{"formula": "Sc2ZrNi9", "sg": "R-3m", "xc": "DFT (r2SCAN)", "11 component of the elastic stiffness tensor in Voigt notation [GPa]": 292, "12 component of the elastic stiffness tensor in Voigt notation [GPa]": 134, "13 component of the elastic stiffness tensor in Voigt notation [GPa]": 110, "33 component of the elastic stiffness tensor in Voigt notation [GPa]": 306, "44 component of the elastic stiffness tensor in Voigt notation [GPa]": 66.8, "14 component of the elastic stiffness tensor in Voigt notation [GPa]": 12.6}
{"formula": "SrAg₂SnSe₃S", "sg": "P1, no. 1", "xc": "r2SCAN+rVV10", "11 component of the elastic stiffness tensor in Voigt notation [GPa]": 62.3, "12 component of the elastic stiffness tensor in Voigt notation [GPa]": 39.1, "13 component of the elastic stiffness tensor in Voigt notation [GPa]": 27.2, "22 component of the elastic stiffness tensor in Voigt notation [GPa]": 80.4, "23 component of the elastic stiffness tensor in Voigt notation [GPa]": 30.8, "33 component of the elastic stiffness tensor in Voigt notation [GPa]": 50.5}
{"formula": "Sc₅Mg₂Rh₂Au", "sg": "P4/mbm, no. 127", "xc": "DFT (r2SCAN)", "11 component of the elastic stiffness tensor in Voigt notation [GPa]": 103, "12 component of the elastic stiffness tensor in Voigt notation [GPa]": 65.3, "13 component of the elastic stiffness tensor in Voigt notation [GPa]": 73.2, "33 component of the elastic stiffness tensor in Voigt notation [GPa]": 128, "44 component of the elastic stiffness tensor in Voigt notation [GPa]": 44.5, "66 component of the elastic stiffness tensor in Voigt notation [GPa]": 26.6}
{"formula": "C₂₃H₂₉O₄P", "sg": "P1, no. 1", "xc": "r2SCAN+rVV10", "45 component of the elastic stiffness tensor in Voigt notation [GPa]": 1.6, "46 component of the elastic stiffness tensor in Voigt notation [GPa]": -0.2, "56 component of the elastic stiffness tensor in Voigt notation [GPa]": 0.3}